First-principles data

crystal, space group, case, functional, valence band maximum below the vacuum level [eV]
Gd5Y3O12, I212121, "(111) surface, ending in 3 O over 3 O and 3 O, from the bulk band edges", r2SCAN, 5.89
KBe2B3O7, C2/c, "(001) surface, ending in O over Be, from the bulk band edges", r2SCAN, 7.09
fresnoite-type V3K2O8, -, "(100) facet, K termination above O and VO, from the bulk band edges", r2SCAN+U, 5.25
defect chalcopyrite CdGa2Se4, I-4, "(102) surface, ending in CdGa2Se3 over Se, from the bulk band edges", r2SCAN+rVV10, 6.39